First-principles data

Lu2SSeH2 [P-3m1] by HSE06 hybrid DFT → computed min. direct gap 2.809 eV
Ba2CaO3 [C2/c], +3.6% shear strain between [001] and [010] by TASK → computed min. direct gap 5.144 eV
K2AlH5 [P4/mmm] by WC → computed min. direct gap 2.699 eV
ordered LiSn0.5Ge0.5Se1.5S0.5 [Cm] by BEEF-vdW → computed min. direct gap 1.653 eV
Ti2Ge5C7 [R3m], -1.2% biaxial strain in the (0001) plane by rev-vdW-DF2 → computed min. direct gap 1.369 eV
HfTiO4 [C2/m] by HSE06 hybrid DFT → computed min. direct gap 4.595 eV
Cs2TiBr5I [I4mm], +1% biaxial strain in the (110) plane, other dimensions held by HSE06 hybrid DFT → computed min. direct gap 2.417 eV
ordered In0.6Al0.4P0.4Sb0.6 [R3m], cell parameters taken from In3Ga2P2Sb3 by HSE06 hybrid DFT → computed min. direct gap 0.291 eV
ordered CdS0.2Se0.6Te0.2 [R3m], +1.2% axial strain in the [11-20] direction by PBE0+SOC → computed min. direct gap 1.130 eV, ΔE vs. the undeformed cell 0.610 meV atom⁻¹, uniaxial stress (tension positive) 0.557 GPa
ordered Mg0.75Zn0.25O [Pmmm], P = 16 GPa by r2SCAN meta-GGA → computed min. direct gap 4.939 eV
SrGaAlTe4 [P4/nbm] by PBEsol+D3(BJ) → computed min. direct gap 0.426 eV
MgScGaS4 [Imma], cell parameters taken from MgScInS4 by HSE06 hybrid DFT → computed min. direct gap 1.353 eV